Calculated properties

PBEsol+D3(BJ) gives S_O (4-fold site) in orthorhombic MgSiO₃ perovskite (site fraction 1/24) a calculated widest gap in the density of states around E_F of 4.203 eV and a calculated electronic gap between occupied and empty levels of 4.203 eV. As measured, undoped MgSiO3 (enstatite, Pbca) has a band gap of 8.8 eV (300 K, normal-incidence specular reflectance).

HSE06 gives 2H-SnS₂ (space group P3̄m1) a calculated widest gap in the density of states around E_F of 2.318 eV and a calculated electronic gap between occupied and empty levels of 2.318 eV. When SnS2 (P-3m1) is measured, the band gap is 2.1 eV (n-type).

HSE06 predicts that Sb_Sn (site 2 of 2) in K₃AuSn₄ (space group Pmmn) (site fraction 1/16) (remark: doubtful) has a calculated widest gap in the density of states around E_F of 0.346 eV.

HSE06 gives P_Te in MnZn₃Te₄ (space group P4̄2m) (site fraction 1/16) (remark: doubtful: the moment doesn't fit the electron count, so bands are partly filled on this k-mesh) a calculated widest gap in the density of states around E_F of 2.079 eV, a calculated electronic gap between occupied and empty levels of 0.000 eV, a total magnetization of the cell of 0.761 Bohr magnetons and a maximum atom-resolved spin moment of 4.410 Bohr magnetons.

GW (G0W0 from PBEsol) predicts that TiSn3S6Se2 (space group P-3m1) has a calculated widest gap in the density of states around E_F of 1.326 eV and a calculated electronic gap between occupied and empty levels of 1.326 eV.

HSE06+D3(BJ) gives ZrSn₂S₂Se₄ (space group P3m1) a calculated widest gap in the density of states around E_F of 1.231 eV and a calculated electronic gap between occupied and empty levels of 1.231 eV.

LDA gives NaAlSe₂ (space group C2/m) a calculated widest gap in the density of states around E_F of 2.409 eV and a calculated electronic gap between occupied and empty levels of 2.409 eV.

HSE06 gives S_Se in LiHSe (space group Cc) (site fraction 1/24) a calculated widest gap in the density of states around E_F of 3.858 eV and a calculated electronic gap between occupied and empty levels of 3.858 eV.

DSH predicts that Oᵢ⁰ in CsScHgF₆ (space group P312) (simulation box of 27 atoms) has a calculated widest gap in the density of states around E_F of 8.471 eV and a calculated electronic gap between occupied and empty levels of 8.471 eV.

r²SCAN predicts that Ga_In⁰ (site 2 of 2) in ordered In₀.₃₇₅Ga₀.₆₂₅As (space group Fmm2) (simulation box of 32 atoms) has a calculated widest gap in the density of states around E_F of 0.415 eV and a calculated electronic gap between occupied and empty levels of 0.415 eV.

DD-RSH-CAM gives Tl₂HgSiSe₄ (space group I4̄2m) a calculated widest gap in the density of states around E_F of 1.508 eV and a calculated electronic gap between occupied and empty levels of 1.508 eV.

HSE06 predicts that As_Se in ordered Cd₀.₇₅Hg₀.₂₅S₀.₇₅Se₀.₂₅ (space group Amm2) (site fraction 1/4) has a calculated widest gap in the density of states around E_F of 0.733 eV.